Calculated properties

As vacancy with 2 added H near the interface of Al$_{2}$O$_{3}$ on As-terminated In$_{0.5}$Ga$_{0.5}$As(001), 1.1 Å into the In$_{0.5}$Ga$_{0.5}$As from its upper (001) interface with Al$_{2}$O$_{3}$, arsenic-terminated (interface 1); DFT-r2SCAN (remark: one site in one model; one charge is only metastable; the passivant doesn't stay bonded at the defect; its depth differs with its charge; the same calculation in HSE06 missed its lab check); transition level above valence band of In0.5Ga0.5As (+5/+4) -0.05 eV; transition level above valence band of In0.5Ga0.5As (+5/+3) -0.62 eV; transition level above valence band of In0.5Ga0.5As (+4/+3) -1.19 eV; transition level above valence band of In0.5Ga0.5As (+3/+1) -0.68 eV; transition level above valence band of In0.5Ga0.5As (+2/+1) -1.52 eV